{"formula": "Sr2Pd3O5", "sg": "Cmmm", "case": "at 15 GPa", "xc": "DFT (r2SCAN)", "lattice constant a [Å]": 4.004, "lattice constant b [Å]": 20.05, "lattice constant c [Å]": 3.142, "density [g/cm³]": 7.565, "mean distance to the nearest neighbour [Å]": 2.101, "mean distance from the Sr site to its 8 nearest neighbours [Å]": 2.551}
{"formula": "monoclinic La4O4S3Se", "sg": "Cm, #8", "case": "external pressure of 4 GPa", "xc": "DFT (r2SCAN)", "lattice constant a [Å]": 5.911, "lattice constant b [Å]": 13.12, "lattice constant c [Å]": 5.907, "density [g/cm³]": 5.764, "mean distance to the nearest neighbour [Å]": 2.293, "shortest distance from Se to its first shell of neighbours [Å]": 2.218}
{"formula": "monoclinic C8H18N2Te4", "sg": "C2/m, #12", "case": "(100)-plane biaxial strain: +1.5%", "xc": "r2SCAN+D3(BJ)", "lattice constant a [Å]": 15.66, "lattice constant b [Å]": 7.591, "lattice constant c [Å]": 7.524, "density [g/cm³]": 2.427, "mean distance to the nearest neighbour [Å]": 1.229, "shortest distance from H to its first shell of neighbours [Å]": 1.054}
{"formula": "rhombohedral Pb7S6Te", "sg": "R-3m, #166", "xc": "DFT (r2SCAN)", "lattice constant a [Å]": 4.281, "lattice constant c [Å]": 73.33, "density [g/cm³]": 7.579, "mean distance to the nearest neighbour [Å]": 3.010}
{"formula": "ScWMo4", "sg": "C2/m", "case": "-2% uniaxial strain along [001]", "xc": "DFT (r2SCAN)", "lattice constant a [Å]": 10.22, "lattice constant b [Å]": 3.189, "lattice constant c [Å]": 6.255, "density [g/cm³]": 10.49, "mean distance to the nearest neighbour [Å]": 2.707, "shortest distance from W to its first shell of neighbours [Å]": 2.775}
{"formula": "rhombohedral BaI6SrTl2", "sg": "R3, #146", "case": "+4.5% [0001] uniaxial strain", "xc": "DFT (r2SCAN)", "lattice constant a [Å]": 8.598, "lattice constant c [Å]": 23.77, "density [g/cm³]": 4.566, "mean distance to the nearest neighbour [Å]": 3.362, "shortest distance from Tl to its first shell of neighbours [Å]": 3.501, "longest distance from Tl to its first shell of neighbours [Å]": 3.555}
{"formula": "monoclinic B4Cr3W", "sg": "Pc, #7", "case": "(001)-plane biaxial strain: +1.2%", "xc": "DFT (r2SCAN)", "lattice constant a [Å]": 4.250, "lattice constant b [Å]": 4.251, "lattice constant c [Å]": 8.230, "density [g/cm³]": 8.858, "mean distance to the nearest neighbour [Å]": 2.004, "shortest distance from W to its first shell of neighbours [Å]": 2.231}
{"formula": "monoclinic Pb3S2Sn3Te4", "sg": "Pm, #6", "case": "-1% [100] uniaxial strain", "xc": "hybrid DFT (HSE06)", "lattice constant a [Å]": 7.591, "lattice constant b [Å]": 4.422, "lattice constant c [Å]": 11.12, "density [g/cm³]": 6.909, "mean distance to the nearest neighbour [Å]": 2.904, "shortest distance from Sn to its first shell of neighbours [Å]": 2.675}
{"formula": "Pb2Se3", "sg": "R-3c", "xc": "r2SCAN+rVV10", "lattice constant a [Å]": 7.309, "lattice constant c [Å]": 19.75, "density [g/cm³]": 7.104, "mean distance to the nearest neighbour [Å]": 2.869, "shortest distance from Se to its first shell of neighbours [Å]": 2.869, "longest distance from Se to its first shell of neighbours [Å]": 2.975}
{"formula": "Hf6CrSn2", "sg": "P-62m", "xc": "DFT (r2SCAN)", "lattice constant a [Å]": 7.885, "lattice constant c [Å]": 3.483, "density [g/cm³]": 12.05, "mean distance to the nearest neighbour [Å]": 2.821, "shortest distance from Cr to its first shell of neighbours [Å]": 2.599, "longest distance from Cr to its first shell of neighbours [Å]": 2.599}
{"formula": "rhombohedral C3HfNb2W", "sg": "R3m, #160", "case": "external pressure of 3 GPa", "xc": "DFT (r2SCAN)", "lattice constant a [Å]": 3.136, "lattice constant c [Å]": 30.40, "density [g/cm³]": 11.24, "mean distance to the nearest neighbour [Å]": 2.183, "shortest distance from C to its first shell of neighbours [Å]": 2.105, "longest distance from C to its first shell of neighbours [Å]": 2.289}
{"formula": "tetragonal InO4Sn", "sg": "I-4m2, #119", "case": "(110)-plane biaxial strain: -2.4%", "xc": "DFT (r2SCAN)", "lattice constant a [Å]": 4.083, "lattice constant c [Å]": 10.22, "density [g/cm³]": 5.810, "mean distance to the nearest neighbour [Å]": 2.056, "shortest distance from In to its first shell of neighbours [Å]": 2.107, "longest distance from In to its first shell of neighbours [Å]": 2.225}